Computed values

AgInMnSe3 (No. 1); DFT-r2SCAN; shear sound speed (polycrystalline): 1.607 km/s; Debye temperature from elastic constants: 179.9 K
CdMg2S2Se2Zn (No. 5); PET-OMAD-S (machine-learned potential); shear sound speed (polycrystalline): 2.125 km/s; Debye temperature from elastic constants: 247.4 K